First-principles data

* unsupported (-111) nanosheet comprising 8 cationic layers of m-Hf0.5Zr0.5O2 (P21/c), Hf and Zr in alternate planes, with 4 H2O taken up on each face per 44 Å² cell: r2SCAN+rVV10 (remark: not checked against measurements; some molecules are loosely bound and turn easily; sensitive to the arrangement of H) mean d(cation–OH) for OH bonded to 2 cations on the face with lower E_vac 2.17 angstrom, mean q_Bader of OH bound to 2 cations (face with lower E_vac) -0.69 e, mean Bader charge of H2O bound to no cations (at the face with the lower vacuum level) -0.01 e, mean bond distance of H2O attached to 1 cation on the side with the lower vacuum level 2.33 angstrom, average Bader charge q(H2O) at sites with 1 nearest-neighbour cation on the face of lower vacuum level 0.01 e
* free-standing (111) slab of polar orthorhombic (Pca21) HfO2 with 5 cation layers, polar axis c, at -3% biaxial strain, with 1 × (OH⁻ added on the positive face and H⁺ added on the negative face) per 42 Å² cell: r2SCAN+rVV10 (remark: not checked against measurements) mean bond distance to the cations for 2-coordinate OH on the negatively polarised face 2.16 angstrom, avg. Bader partial charge of OH (bound to 2 cations, negative polar surface) -0.69 e
* (111) slab in vacuum with 5 cation layers cleaved from bulk cubic ZrO2 (space group P-43m), with 1 HF taken up on each face per 45 Å² cell: r2SCAN+rVV10 (remark: not checked against measurements; the film left that phase as it relaxed, and what it became depends on the search) mean cation–OH bond distance for 2-fold coordinated OH at the surface 2.25 angstrom, average Bader charge of surface OH bonded to 2 cations -0.70 e
* unsupported ultrathin film of rutile-phase TiO2 (P42/mnm) consisting of 6 cation planes parallel to (101), 2×1 cell, with 7 H2O taken up on each face per 50 Å² cell: r2SCAN+rVV10 (remark: not checked against measurements; some molecules are loosely bound and turn easily; sensitive to the arrangement of H) mean d(cation–OH) for OH bonded to 2 cations on the face with lower E_vac 2.00 angstrom, mean q_Bader of OH bound to 2 cations (face with lower E_vac) -0.61 e, mean Bader charge of H2O bound to no cations (at the face with the lower vacuum level) 0.01 e, mean bond distance of H2O attached to 1 cation on the side with the lower vacuum level 2.14 angstrom, average Bader charge q(H2O) at sites with 1 nearest-neighbour cation on the face of lower vacuum level 0.02 e